Simulation summary

Within PET-OMat-S (machine-learned potential), the (110) surface of rock-salt TiC (Fm-3m) (12.3 Å film) is found to have a surface energy of 3.34 J/m2. Experiment gives TiC (Fm-3m) a mean surface energy of 1.19 J/m² (face).

Within PBEsol, orthorhombic PtSi (Pnma) is found to have a density of states within about 0.4 eV of the Fermi level of 0.259 states/eV per atom.

The (11-20) surface of Ge3C (R3m) (7.3 Å film) was studied in PET-OMat-S (machine-learned potential), where its surface energy equals 0.49 J/m2.

Within rev-vdW-DF2, a substitutional As impurity at the S site (site 4 of 6) in PdTiMoS6 (Cm, #8) (substitution level 1/18) is found to have a density of states within about 0.4 eV of the Fermi level of 0.275 states/eV per atom.